Simulation summary

CoIrSn4 (P4/mmm); r2SCAN; reflectance (λ = 450 nm): 47 %; reflectance (λ = 550 nm): 51 %; reflectance (λ = 633 nm): 49 %; reflectance (λ = 650 nm): 49 %
Zr2RhPt3Si4 (P-4m2); r2SCAN; reflectance (λ = 450 nm): 52 %; reflectance (λ = 550 nm): 52 %; reflectance (λ = 633 nm): 52 %; reflectance (λ = 650 nm): 51 %
Ti3PdAl2C (Fd-3m); r2SCAN; reflectance (λ = 450 nm): 45 %; reflectance (λ = 550 nm): 46 %; reflectance (λ = 633 nm): 54 %; reflectance (λ = 650 nm): 55 %
Ca3Mg4Ag4 (Immm); r2SCAN; reflectance (λ = 450 nm): 74 %; reflectance (λ = 550 nm): 76 %; reflectance (λ = 633 nm): 82 %; reflectance (λ = 650 nm): 83 %
Pt5Ge2 (P4/mmm); r2SCAN; reflectance (λ = 450 nm): 65 %; reflectance (λ = 550 nm): 66 %; reflectance (λ = 633 nm): 66 %; reflectance (λ = 650 nm): 67 %
Sr2Mg6Zn (C2/m); r2SCAN; reflectance (λ = 450 nm): 69 %; reflectance (λ = 550 nm): 72 %; reflectance (λ = 633 nm): 76 %; reflectance (λ = 650 nm): 76 %
La2Ru2Si2C (C2/m); r2SCAN; reflectance (λ = 450 nm): 43 %; reflectance (λ = 550 nm): 45 %; reflectance (λ = 633 nm): 44 %; reflectance (λ = 650 nm): 44 %
Ca4In5Ga2 (P2/m); r2SCAN; reflectance (λ = 450 nm): 61 %; reflectance (λ = 550 nm): 67 %; reflectance (λ = 633 nm): 70 %; reflectance (λ = 650 nm): 70 %
Hf2Cu2Be15 (R-3m); r2SCAN; reflectance (λ = 450 nm): 49 %; reflectance (λ = 550 nm): 49 %; reflectance (λ = 633 nm): 56 %; reflectance (λ = 650 nm): 56 %
Ca4ScGa5 (P4/mmm); r2SCAN; reflectance (λ = 450 nm): 53 %; reflectance (λ = 550 nm): 59 %; reflectance (λ = 633 nm): 59 %; reflectance (λ = 650 nm): 59 %
Ra5HO4 (C2/m); r2SCAN; reflectance (λ = 450 nm): 9 %; reflectance (λ = 550 nm): 6 %; reflectance (λ = 633 nm): 3 %; reflectance (λ = 650 nm): 2 %
Er2Ni2In (Cmmm); r2SCAN; reflectance (λ = 450 nm): 49 %; reflectance (λ = 550 nm): 52 %; reflectance (λ = 633 nm): 59 %; reflectance (λ = 650 nm): 59 %
HfZrBiP (P63mc); r2SCAN; reflectance (λ = 450 nm): 44 %; reflectance (λ = 550 nm): 46 %; reflectance (λ = 633 nm): 47 %; reflectance (λ = 650 nm): 47 %
La6SiAs2Te3 (C2/m); r2SCAN+rVV10; reflectance (λ = 450 nm): 32 %; reflectance (λ = 550 nm): 29 %; reflectance (λ = 633 nm): 25 %; reflectance (λ = 650 nm): 24 %
ScNiCu4 (F-43m); r2SCAN; reflectance (λ = 450 nm): 44 %; reflectance (λ = 550 nm): 62 %; reflectance (λ = 633 nm): 70 %; reflectance (λ = 650 nm): 69 %
Th2RuB10 (Pbam); r2SCAN; reflectance (λ = 450 nm): 38 %; reflectance (λ = 550 nm): 35 %; reflectance (λ = 633 nm): 38 %; reflectance (λ = 650 nm): 38 %